[r²SCAN] SrB4S7 in Pmn21: mean electron effective mass = 0.69 electron masses
[r2SCAN+rVV10] Ga2AmSe4 in Cccm, no. 66: mean electron effective mass = 0.33 electron masses
[r2SCAN+U+rVV10] Rb3KVCl6 in R-3c: mean electron effective mass = 11.00 electron masses
[r2SCAN+U] Bi4Al7CrO18 in P2, no. 3: mean electron effective mass = 0.61 electron masses
[r²SCAN] BaSr3O4 in Pm-3m, no. 221: mean electron effective mass = 0.52 electron masses
[r2SCAN+rVV10] C15H19NO2 in P-1: mean electron effective mass = 12.00 electron masses
[r2SCAN+rVV10] GaRhSe3 in P21/m, no. 11: mean electron effective mass = 0.79 electron masses
[r2SCAN+rVV10] Ag2Pb2US6 in C2/m, no. 12: mean electron effective mass = 44.00 electron masses
[r2SCAN+U] Pb2VO(SeO3)3 in P21/c, no. 14: mean electron effective mass = 12.00 electron masses
[r2SCAN+U] RaLa2Cr2TiO9 in Cmmm, no. 65: mean electron effective mass = 3.60 electron masses
[r²SCAN] YbSbO3 in R-3, no. 148: mean electron effective mass = 49.00 electron masses
[r2SCAN+rVV10] Rb3Np3ZrSe8 in R-3m, no. 166: mean electron effective mass = 0.55 electron masses